| crystal | symmetry | case | functional | S (undoped, T = 300 K, τ⁻¹ ∝ DOS) [μV/K] |
|---|---|---|---|---|
| orthorhombic TiSe5 | Cmcm | temperature: 300 | scattering in proportion to the density of states in r2SCAN with spin-orbit coupling | 85 |